Simulation summary

Ag2Cu3F8 (C2/m), (1 1 0) slab, 10.2 Å film / hybrid DFT (HSE06) / calculated E_gap: 3.75 eV
Ta3NbCr3 (P-6m2) / hybrid DFT (HSE06) / calculated E_gap: 0.00 eV